Formula  Symmetry  Method  Result
Li2 Sr3  P4$_{2}$/mnm  DFT (r2SCAN)  interband ε2 (0.5 eV) 96; interband ε2 (0.75 eV) 36; interband ε2 (1 eV) 18; interband ε2 (1.25 eV) 9.5; interband ε2 (1.5 eV) 5.5; interband ε2 (2 eV) 2.4
Cs1 Cu1 F6 Sc1  Imma  DFT (r2SCAN)  volume 16.6 Å³/atom